Simulation summary

rev-vdW-DF2 predicts that atomic Mo adsorbed on Mo(110) precovered with 23.2 B per nm² (1.12 nm² cell) has a smallest bond length between Mo of the adsorbate and B of the surface of 2.14 Å and a shortest adsorbate-surface Mo-Mo bond length of 2.98 Å.